First-principles data

[HSEsol] AsK3Na6P2 (Immm, #71) (remark: doubtful: it includes the strain energy of another functional's geometry): ΔH_mix relative to KNa2P (Fm-3m) and KNa2As (Fm-3m) = 1.175 meV atom⁻¹